Simulation summary

When HfSnPt2Se8 in P2/m, no. 10 ((001) in-plane biaxial strain of +1.5%) is calculated with r²SCAN+rVV10, the lattice constant a is 6.486 Å, the unit-cell edge length b is 3.819 Å, the c-axis lattice parameter is 11.67 Å, the D_calc is 7.575 g/cm^3, the average distance from each atom to its closest neighbor is 2.569 Å and the shortest bond length from Sn to its first coordination sphere is 2.669 Å.
We ran PBEsol on Fe2YO in Imma, no. 74 (uniaxial [010] strain of -0.5%) and found that its lattice constant a is 4.880 Å, its unit-cell edge length b is 6.951 Å, its c-axis lattice parameter is 6.546 Å, its D_calc is 6.478 g/cm^3, its average distance from each atom to its closest neighbor is 1.996 Å and its shortest bond length from O to its first coordination sphere is 1.743 Å.
We ran PBEsol on NiPdPt6Ge4 in Pm, no. 6 and found that its lattice constant a is 6.668 Å, its unit-cell edge length b is 3.361 Å, its c-axis lattice parameter is 8.018 Å, its D_calc is 15.03 g/cm^3, its average distance from each atom to its closest neighbor is 2.443 Å and its angle between the a and c axes of the conventional cell is 91.39 deg.
We ran r²SCAN+rVV10 on Hf3V2Se9Te in P3m1, no. 156 and found that its lattice constant a is 3.668 Å, its c-axis lattice parameter is 30.87 Å, its D_calc is 6.810 g/cm^3 and its average distance from each atom to its closest neighbor is 2.618 Å.